DFT results

Al on Si's site near the interface of nitrided SiO2 on the polar faces of 4H-SiC, 0.5 Å into the 4H-SiC from interface 1, the Si face, (0001), of 4H-SiC against nitrided SiO2 by HISS (remark: one site in one model; shallow levels aren't counted) → stable charge state in the p-type limit (E$_{F}$ at the top of the 4H-SiC valence band) 0.00 e, thermodynamically stable charge state with the Fermi level at the 4H-SiC CBM -1 e